Formula  System  Method  Remark  C_Q(¹⁷O) [MHz]
low-density a-InGaZnO4 model with ρ = 5.24 g·cm⁻³  O atom (bonded to 2 In and 1 Zn; 3.29 Å from the defect) at interstitial H (charge -1; as a hydroxyl; nearest metals Zn at 2.5 Å, In at 2.5 Å, In at 2.6 Å, Zn at 2.6 Å and In at 3.6 Å)  HSE06 on r2SCAN geometries  such values missed their lab check; a learned potential made the glass; metals trap two of the electrons, and in HSE06 such forms are almost never as stable as charge +1; includes a lasting rearrangement of the glass  5.40